First-principles data

Task: estimate the r2SCAN+rVV10 result for Al3 C5 Zr3 (#194) (wavelength: 690, thickness: 10).
Answer: reflectance contrast between polarisations at 690 nm 21 points